Formula & Symmetry & Case & Method & Remark & Result & measured \\
\hline
Cd3Mn2Te5 & R-3m, No. 166 & [11-20] axis strained uniaxially by +2.25% & DFT (PBEsol) & not the ground state & calculated band gap 0.0 eV & - \\
GaS & P-6m2, No. 187 & -1.5% isotropic strain within the (0001) plane & PBE+D3(BJ) & - & a 3.535 Å; c-axis lattice parameter 15.46 Å; density 4.041 g/cm3; average distance from each atom to its closest neighbor 2.325 Å; shortest bond length from Ga to its first coordination sphere 2.325 Å; distance from gallium to the furthest atom in its first coordination sphere 2.445 Å & unstrained GaS (hexagonal, P63/mmc): density = 3.75 g/cm³ \\
Ag & - & - & DFT (PBEsol) & - & compression modulus 120 GPa & bulk modulus = 103 GPa (fcc, polycrystal) \\
BaSr3F8 & R-3m & -1% biaxial strain in the (0001) plane & DFT (PBEsol) & - & calculated band gap 6.8 eV & - \\
IrCuAl6 & P-6m2 & at 2.5 GPa & PET-MAD-S 1.6 (machine-learned potential) & - & mean atomic volume 15 Å³ per atom & - \\
Pb6S5Se & P-3m1 & +1.2% biaxial strain in the (0001) plane & DFT (PBE) & - & mean atomic volume 28 Å³ per atom & - \\
Hf3N8Nb5 & Fmm2, No. 42 & - & WC & doubtful: the average over energy may be far from the value at the Fermi level itself, and can even change the other way & average DOS within approximately ±0.4 eV of the Fermi level 0.333 states/eV per atom & - \\
CrTe4V & P2/m, No. 10 & +3.6% shear, axes [010] and [001] & vdW-DF-cx & - & average DOS within approximately ±0.2 eV of the Fermi level 0.747 states/eV per atom; spin polarization ratio near the Fermi energy 68.25 %; maximum local spin moment 2.727 μ_B; E(ε) − E(0) 2.514 meV/atom; tangential stress 0.880 GPa & - \\
NbO8TiV2 & C2/m, No. 12 & +2.4% isotropic strain within the (010) plane & DFT (PBE) & - & mean atomic volume 11 Å³ per atom & - \\
NbSSe3W & P3m1, No. 156 & - & r²SCAN+D3(BJ) & - & average DOS within approximately ±0.2 eV of the Fermi level 0.504 states/eV per atom & - \\
O6Pb2SnTi & P4/mmm, No. 123 & - & DFT (PBE) & - & orientationally averaged effective hole mass (harmonic average) 0.484 m_e & - \\
AlN4Sc2Y & P2, No. 3 & - & DFT (PBE) & - & orientationally averaged effective hole mass (harmonic average) 0.859 m_e; energy relative to the I4/mmm ordering -14.27 meV/atom & - \\